Simulation summary

Compound, Symmetry, System, Theory, Remark, Result
"freestanding HfO2 membrane with (011) faces and 8 cation layers, derived from the polar oIII polymorph (Pca2_1)", -, "polar axis along c, 2 H2O adsorbed on each surface per 37 Å² cell", r²SCAN+rVV10, not checked against measurements, average nearest-neighbour bond length in cation plane 1 starting from the polarisation's positive face 2.106 Å; average nearest-neighbour bond length in cation plane 2 starting from the polarisation's positive face 2.135 Å; average nearest-neighbour bond length in cation plane 3 starting from the polarisation's positive face 2.112 Å; average nearest-neighbour bond length in cation plane 4 starting from the polarisation's positive face 2.117 Å; average nearest-neighbour bond length in cation plane 5 starting from the polarisation's positive face 2.115 Å; average nearest-neighbour bond length in cation plane 6 starting from the polarisation's positive face 2.122 Å
single gas-phase pair of neutral C and Co atoms, -, "spin treatment: unrestricted, state: lowest found", scalar-relativistic r²SCAN, -, ⟨S²⟩ value at R = 0.8 Å 0.75; ⟨S²⟩ value at R = 0.9 Å 0.75; ⟨S²⟩ value at R = 1 Å 0.75; ⟨S²⟩ value at R = 1.1 Å 0.75; ⟨S²⟩ value at R = 1.2 Å 0.75; ⟨S²⟩ value at R = 1.3 Å 0.75
one hydrogen atom introduced into the amorphous Ti35Al15N50 structure, -, "in one cell, at the highest saddle of the easiest endless path, with nearby atoms Ti 1.69, Al 1.88, N 2.06 Å away, without zero-point energy", DFT-r2SCAN, not checked against measurements; one hop may have a higher saddle; for H in metallic glasses such barriers are mostly above the measured ones; a learned potential made the glass, activation energy Q_p for permeation from gaseous H2 on a per-atom basis 1.34 eV; diffusion energy barrier 2.16 eV
fluorinated wurtzite ZnO(10-10) with 11.9 F/nm², -, "reaction Zn* + 2 F* + pyridine(g) → Zn vacancy + ZnF2(py)(g) (py = pyridine) at a top Zn atom (originally bonded to 4 F and 1 O), periodic surface cell, 1.34 nm² in area", RPBE//r²SCAN+rVV10, "not checked against measurements; the surface is metastable, as it has a lower form", energy of the overall reaction per atom removed 0.64 eV
amorphous In-Ga-Zn oxide (In:Ga:Zn = 2:1:2), -, "Ga atom (bonded to 4 O; to 5 O without the defect; 2.69 Å from the defect) at an O vacancy holding one H (charge -1; as H on metal; the missing O was bonded to 2 In and 2 Zn; nearest metals Zn at 2.0 Å, In at 2.1 Å, In at 2.3 Å, Zn at 2.4 Å and Ga at 2.7 Å)", LAK on r²SCAN geometries, "such values missed their lab check; a learned potential made the glass; it may ionize in a larger cell; metals trap two of the electrons, and in HSE06 such forms are almost never as stable as charge +1", ⁷¹Ga quadrupolar coupling constant C_Q -25.8 MHz
γ2′-AuCd, -, -, r²SCAN+SOC, not checked against measurements, "(ρ₀λ)_a, constant mean free path 9.01 ×10⁻¹⁶ Ω m²; ρλ along the b axis at constant λ 9.50 ×10⁻¹⁶ Ω m²; resistivity–mean free path product for transport along c, constant-λ approximation 9.86 ×10⁻¹⁶ Ω m²; orientation-averaged ρ₀λ figure of merit in the constant-mean-free-path approximation 9.45 ×10⁻¹⁶ Ω m²"
interfacial Cu in the Mo(110)/Si3N4(0001) coincidence interface (beta polymorph of Si3N4), -, "most open Mo site substituted (one solute per 1.05 nm²), 15:2 commensurate cells, misorientation 19.5°, Si3N4 strains 3.6% and 1.5%", DFT-r2SCAN, "not checked against measurements; an idealized interface, with no sites tried inside the Si3N4", segregation energy relative to a substitutional site in bulk Mo (negative = favorable segregation) -0.76 eV
4H-SiC, -, "Y_{C} center, 4H phase, Y displaced from the quasi-cubic C site into an interstitial-vacancy-like geometry, +3 charge state, 1×10²⁰ defects per cm³, without phonon-electron scattering, isotropic average", PBEsol (partly with r²SCAN force constants) + T-matrix and Boltzmann transport, "the same calculation in r2SCAN missed its lab check on dopants that give free carriers; the defect's scattering is probably a little low; from a small supercell, whose images affect the defect strongly; sensitive to a small gap between the defect's levels", lattice contribution to thermal conductivity at 300 K including boundary scattering with L_b = 20 nm 19.2 W/m-K; lattice contribution to thermal conductivity at 300 K including boundary scattering with L_b = 100 nm 33.6 W/m-K; lattice contribution to thermal conductivity at 300 K including boundary scattering with L_b = 1000 nm 51.1 W/m-K
reaction Ir(Cp)* + O* → Ir* + cyclo[CH(O)CHCHCHCH]* on Ir(211), -, -, rev-vdW-DF2, "the saddle is only one stage's, and another may be higher; a much lower path may exist; DFT didn't follow the whole path", "Ir–C distance in the transition state, breaking bond 2.15 Å; d_TS(C-O), forming bond 2.11 Å; imaginary frequency of the transition state (magnitude, rigid slab) 289 1/cm; net charge on the adsorbate at the saddle point (Bader partitioning) -0.44 e; change in forward activation energy on including zero-point energy -0.04 eV"
InAl7N8, Cm, "Sb on In's site, an ordered alloy", DD-RSH-CAM, -, "r_min(Sb–N), charge state q = +2 1.96 Å; distance of the Sb atom from the lattice site, charge +2 0.02 Å; r_min(Sb–N), charge state q = +1 2.02 Å; distance of the Sb atom from the lattice site, charge +1 0.10 Å; r_min(Sb–N), charge state q = 0 2.04 Å; distance of the Sb atom from the lattice site, charge 0 0.05 Å"
A-La2O3, -, "Al_{La} center, charge +1, spin 1/2, about Cs symmetry, nucleus: La with 7 O at 2.35 to 2.77 Å, 4.98 Å from the atom with the most spin, mean of 2 alike", DD-PBE0 on HSE06 geometries, -, net spin within the atom's Voronoi cell 0.000 electrons
single Ru adatom at a square-microfaceted A step of Ru(0001) whose edge has Al in every third site, -, -, transition-state theory on PBEsol, the same calculation in r2SCAN+rVV10 missed its lab check on barriers; the added element's arrangement is assumed, terrace diffusion hop rate per path at 25 °C 0.12 s⁻¹; terrace diffusion hop rate per path at 100 °C 61 s⁻¹; terrace diffusion hop rate per path at 250 °C 73000 s⁻¹; terrace diffusion hop rate per path at 400 °C 3.7e+06 s⁻¹
"Cl atom transfer from adsorbed CH3Cl to the Si-terminated NbSi2(10-12) surface, leaving CH3*", -, -, RPBE//rev-vdW-DF2, -, saddle-point energy with respect to the gaseous reactant 0.86 eV
ethylenediamine-mediated aqueous Si–N bond hydrolysis in the Si(NHSiH3)3-NH2 cluster model of SiN_x, -, "1 M etchant, 3 more waters treated explicitly, associative channel", ωB97M-V/C-PCM//B3LYP-D4, this method missed its lab check; ωB97M-V's Si-N barriers are far below those from measured etch rates, activation free energy at 25 °C (largest rise from the reactants or any earlier minimum) 70.3 kJ/mol; log10 of the Eyring rate constant per bond (s⁻¹) at 25 °C and 1 M etchant 0.5
decomposition of adsorbed Al(N(CH3)2)(acac) to adsorbed Al(acac) and N(CH3)2 fragments on NiAl(110) with Al/Ni termination, -, acac: acetylacetonate, RPBE//rev-vdW-DF2, -, activation energy from the adsorbed reactant 0.91 eV
the gas-phase dissociation CrOCl4⁺ (rearranged) → CrCl4⁺ + O, -, -, ωB97M-V//ωB97X-D3(BJ), not checked against measurements; the double hybrid and the other functionals disagree, ΔE_diss(0 K) 3.02 eV
interstitial F in amorphous In-Zn oxide (In:Zn = 1:5), -, "charge -1, as a fluoride ion, with F bonded to Zn at 2.06 Å, Zn at 2.07 Å, Zn at 2.08 Å", DFT-r2SCAN, a learned potential made the glass, highest harmonic wavenumber of the defect with the host atoms frozen 378 1/cm; Bader partial charge on that fluorine -0.81 e
gas-phase reaction Pd(iPrCp)2 → Pd(iPrCp) + iPrCp, -, -, ωB97M(2)//PBE0-D3(BJ), not checked against measurements; a ground state's spin is unsure, ΔH_diss(298 K) of the bond 271.4 kJ/mol
otherwise H-saturated Si(110) surface, -, "band of the umbrella of SiH3 bonded to Ge (one mode per cell) at the reacting site after the step SiH4(g) → SiH3* + H* (at two bonded surface atoms (bare Ge and bare Ge)), computational cell 1.3 nm² in area", r²SCAN+rVV10, "not checked against measurements; this method's intensities are noisy on Si and Ge, and weak ones by twofold or more; the product may have lower forms", IR band intensity per simulation cell (electric field along the surface normal) 110 km/mol
gaseous AsI2, -, name: arsenic diiodide, binary-encounter-Bethe (BEB) theory on Hartree-Fock orbitals with an ωB97M-V threshold, not checked against measurements, peak electron-impact total ionization cross section (TICS) 14.4 Å²; electron energy at the peak of the ionisation cross section 53 eV
amorphous indium gallium zinc oxide with an atomic ratio of In:Ga:Zn = 2:2:1, -, "O atom (bonded to 2 In, 1 Ga and 1 Zn; 3.03 Å from the defect) at interstitial H (charge +1; as a hydroxyl; nearest metals Ga at 2.3 Å, Ga at 2.5 Å, Ga at 2.6 Å, In at 2.7 Å and In at 3.5 Å)", HSE06 on r²SCAN geometries, such values missed their lab check; a learned potential made the glass; includes a lasting rearrangement of the glass, ¹⁷O quadrupolar coupling constant C_Q -3.40 MHz
low-density amorphous InGaZnO4 (4.75 g/cm³), -, "mean spectrum of 8 random O atoms, defect-free quenched configuration #1, spectral broadening 1 eV, measured ZnO peak used as the energy calibration standard", r²SCAN with half a core hole, not checked against measurements; a learned potential made the glass, O K-edge XANES peak cross-section (only peak) 0.97 Mb
Cl substituting for Cu at the coincidence interface of Al-terminated θ-CuAl2(001) with TiN(001), -, "areal solute density 1/0.72 nm⁻², commensurate 1:4 surface cells, θ = 0°, ε(TiN) = 0.3%, 0.3%", DFT-PBEsol, "the same calculation in r2SCAN missed its lab check; an idealized interface, with no sites tried inside the TiN", "effect of solute on work of separation, per solute atom, Rice-Wang (positive = cohesion-enhancing, negative = embrittling), CuAl2-side fracture surface carrying the solute -1.99 eV"
clean GaN(10-10) surface with an adsorbed Cu_6 cluster, -, "most stable cluster geometry obtained, surface reaction not included", HSE06+D3(BJ)//r²SCAN+rVV10, the same calculation in r2SCAN+rVV10 missed its lab check, "cluster binding energy per atom vs. separated adatoms on the surface (positive = bound) 0.71 eV; cohesive energy per atom of the adsorbed cluster, including its bonding to the surface, vs. free atoms (positive = bound) 2.86 eV; E_4 + E_2 − E_N (adsorbed clusters, N the total number of atoms) 1.08 eV"